r²SCAN run on Ba₂HfZrO₆ (space group Fm3̄m), at 300 K finished: lattice thermal conductivity = 5.4 W/mK, lattice thermal conductivity κ_pure of isotopically pure material = 5.4 W/mK, lattice thermal conductivity of a polycrystal with 100 nm grains = 4.6 W/mK, phonon thermal diffusivity = 2.3 mm²/s, constant-volume heat capacity = 2.35 MJ/(m³ K), heat-capacity-weighted anharmonic linewidth-to-frequency ratio in percent = 2.8
r²SCAN run on GdRe4Si2 (space group Pnnm) finished: phonon contribution to the Helmholtz free energy (T = 50 K) = 39 meV atom⁻¹, phonon contribution to the Helmholtz free energy (T = 100 K) = 36 meV atom⁻¹, phonon contribution to the Helmholtz free energy (T = 200 K) = 20 meV atom⁻¹, phonon contribution to the Helmholtz free energy (T = 298 K) = -6 meV atom⁻¹, phonon contribution to the Helmholtz free energy (T = 600 K) = -127 meV atom⁻¹, phonon contribution to the Helmholtz free energy (T = 1000 K) = -347 meV atom⁻¹